At the LAK level, Ta2WNi (P4/mmm) (remark: doubtful: it includes the strain energy of another functional's geometry) shows a formation energy of -0.04 eV per atom.